Calculated properties

orthorhombic TaW4Al6 in Amm2 by PET-OMAD-S (machine-learned potential) (remark: doubtful: the cell and its end members may not have kept one structure) -> Ta5Al6–W5Al6 mixing energy (Cmmm endmembers as reference) 0.577 meV atom⁻¹